O vacancy with 2 added H near the a-SiO₂/a-InGaZnO₄ interface (model 2), d_int = 5.7 Å (in a-SiO₂, from interface #1); HISS (remark: one site in one model; the passivant doesn't stay bonded at the defect; includes a wider rearrangement of the stack; its depth differs with its charge; not checked against measurements); passivation reaction energy at the midgap Fermi level of amorphous InGaZnO₄, chemical potential set by H₂ molecules (negative if exothermic): -1.46 eV
V_O with 2 added H near the a-Al₂O₃/a-InGaZnO₄ interface, d_int = 2.4 Å (in a-InGaZnO₄, from interface #1); DFT (r2SCAN) (remark: one site in one model; a nearby site is lower; a lower state of another sort isn't counted; a lower structure may be missing; the passivant doesn't stay bonded at the defect; includes a wider rearrangement of the stack; not checked against measurements); passivation reaction energy at the midgap Fermi level of amorphous InGaZnO₄, chemical potential set by H₂ molecules (negative if exothermic): -2.59 eV
Si vacancy with added 2 H near the interface of SiO2 on 4H-SiC(11-20), 2.3 Å from interface 1, 4H-SiC side; hybrid DFT (HSE06) (remark: one site in one model; the defect moves or rebonds away from this site; not checked against measurements); energy of the passivation reaction with atoms taken from or returned to H₂ molecules, for a Fermi level in the middle of the 4H-SiC band gap (negative when exothermic): -2.18 eV
Si substituting for In, with H added, near the a-HfO₂/a-In₃GaZn₂O₈ interface, d_int = 3.3 Å (in a-In₃GaZn₂O₈, from interface #1); DFT (r2SCAN) (remark: one site in one model; not checked against measurements); passivation reaction energy at the midgap Fermi level of amorphous In₃GaZn₂O₈, chemical potential set by H₂ molecules (negative if exothermic): -1.26 eV